Computed values

formula  case  functional  remark  base-10 logarithm of the uptake rate on W(110) relative to SiO2 at 150 °C  base-10 logarithm of the uptake rate on W(110) relative to SiO2 at 250 °C  base-10 logarithm of the uptake rate on W(110) relative to SiO2 at 350 °C
clean tungsten (110) versus OH-terminated amorphous SiO2 (4.1 OH/nm²)  initial uptake of methoxo(methyl)bis(methylcyclopentadienyl)hafnium after the inhibitor aniline (100 Pa; a full layer wherever it stays), precursor gas at 10 Pa  transition-state theory on r²SCAN+rVV10 (no better than guessing on published processes)  this method missed its lab check on sticking probabilities; first steps on ideal surfaces, not a film's selectivity; one patch of a glass that a learned potential made; the reference surface relaxed to a lower form; the slab has a lower form; this approach missed its lab check on selectivity; uptake on W(110) may be too high  -2.2  -2.6  -2.3